Simulation summary

With HISS, we obtain for substitutional B on the Se site in a sheet of Pd2Te2SeS (1 in 4) (remark: doubtful) an E_vac − E_F of 6.60 eV.
With PBEsol, we obtain for monoclinic Cu2LaF6 (110) [C2/m] (11.1 Å film) an E_vac − E_F of 5.11 eV.